Rh5Pt3 (No. 123), (110)-oriented surface, 5.7 Å film | r2SCAN | work function: 5.26 eV
Au4AgSn (C2/m) | PBEsol (remark: without LO-TO splitting) | highest-frequency Γ mode without LO–TO splitting: 150 1/cm
Sr2SnO4 (No. 138), Ta_Sn, 1 in 4 | r2SCAN (remark: doubtful: the cell isn't fully relaxed) | substitutional energy: -2.53 eV
NiGaSn (No. 216), Ge_Ga, 1 in 8 | MACE-MPA-0 (machine-learned potential) | substitutional energy: 0.34 eV
Zr3AlS (Cmcm) | r²SCAN+SOC | N(E) within ~0.4 eV of EF: 0.639 states/eV per atom
LaAg3In2 (P63/mmc), (10-10) surface, 12.4 Å film | HSE06 | work function: 4.20 eV
YSc2Sb3, (100) film, about 8 Å thick ({110} on the underlying cubic axes) | HISS | calculated VBM–CBM gap: 0.00 eV
InBiTe2 (No. 160), (11-20)-oriented surface, 6.6 Å film | r2SCAN | CBM depth below vacuum: 4.00 eV
ε-FeSi (No. 198), Sn_Fe, 3.12% Sn | AK13 | M_tot per cell: 26.01 μ_B | max. atomic spin moment ms: 1.283 μ_B
Y3Pd2Ga3Ge (No. 189) | PBEsol | atomic volume: 19.5 Å^3/atom
Mg2Cd2S3Te (R3m), neutral Cd vacancy (site 1 of 2), 32-atom cell, from the pure elements | PET-OMat-S (machine-learned potential) | E_form: 3.19 eV
InGa4AlSb6 (No. 8), neutral V_Ga (site 2 of 2), 36-atom cell | r2SCAN | mean outward NN displacement Δr around the defect: -0.258 angstrom | max. displacement of host atoms: 0.286 angstrom
Mg2GeO4 (Imma) | HSE06 | formation energy from the elements: -2.38 eV per atom
NiCu3 (No. 187) | PBEsol | cell parameter a: 2.487 angstrom | unit-cell edge length c: 8.238 angstrom | volumetric mass density: 9.381 g/cc | avg. NN distance rNN: 2.487 angstrom | min. internuclear distance: 2.487 angstrom
ordered CoIn0.2Al0.8 (No. 123), (101)-oriented surface, 5.6 Å film | r2SCAN | net spin moment: 0.52 μB per atom
Hf2TiNi (P4/mmm) | r2SCAN | cell parameter a: 3.130 angstrom | unit-cell edge length c: 7.194 angstrom